monoclinic Sr4NiAu (space group C2/c) by r²SCAN => plasma frequency 2.32 eV, vF,rms 3.48 ×10⁵ m/s, ρ·λ 33.8 ×10⁻¹⁶ Ω m², lowest free-carrier plasma energy 2.02 eV, largest principal plasma frequency 2.64 eV, ρλ along the most favorable axis 27.6 ×10⁻¹⁶ Ω m²
triclinic NiInHfS3 (space group P-1) by r²SCAN => mean Bader charge on nickel atoms 0.44 e, mean Bader charge on indium atoms 0.76 e, mean Bader charge on hafnium atoms 2.15 e, mean Bader charge on sulfur atoms -1.12 e
Ac2HgOsO8 (space group C2/m) by r2SCAN shifted to the HSE06 gap => theoretical E_onset − Eg 0.25 eV, direct optical absorption onset E_onset at 10 μm⁻¹ 2.50 eV, direct optical absorption coefficient α at λ = 589 nm 0.00 per μm, ideal solar cell efficiency η (thickness L = 0.5 μm, direct absorption) 16.3 %
Cs3Pm3NpS8 (space group R-3m) by r2SCAN+rVV10 (remark: 4f levels left out) => E_hull 17 meV atom⁻¹, density ρ 4.60 g/cm³, total moment (4f moments not included) 0.00 μB per formula unit, formation enthalpy with spin-orbit coupling -2.073 eV atom⁻¹
orthorhombic Au8In2Ga (space group Immm) by r²SCAN => mean imaginary part of the interband dielectric function from 800 to 2500 nm 36
monoclinic Ag2HgSnTe2S2 (space group C2) by r2SCAN+SOC => valence-band spin splitting 47 meV, spin splitting of the conduction band 39 meV, SOC-induced spin-splitting parameter α (conduction band) 1.7 eV Å
orthorhombic BaYbCdSb2 (space group Cmc21) by r2SCAN+rVV10 => solar absorptance at zero transmittance 64 %, luminous transmittance T_lum for a 10 nm thin film 34 %, hyperbolic bandwidth 0.00 eV, mean imaginary part of the interband dielectric function from 800 to 2500 nm 4.6
cubic Fe7Co (space group Im-3m) by r²SCAN => unscreened Drude plasma energy 6.21 eV, ħω of the lowest plasmon 7.08 eV, Q_LSP (−ε′/ε″) at 633 nm 0.04, solar absorptance at zero transmittance 39 %, luminous transmittance T_lum for a 10 nm thin film 24 %, mean imaginary part of the interband dielectric function from 800 to 2500 nm 21